{"compound": "K4CoNi3F12", "space_group": "Im-3m", "method": "r2SCAN", "largest local spin magnetic moment μ_spin [Bohr magnetons]": 2.740}
{"compound": "Nb7V", "space_group": "P2/m", "system": "uniaxial ε_[010] = +2.4%, ε⊥ = 0", "method": "PBEsol", "density of states within about 0.2 eV of the Fermi energy [states/eV per atom]": 1.532, "strain energy Es [meV per atom]": 5.939, "applied uniaxial stress (σ > 0 for tension) [GPa]": 4.871}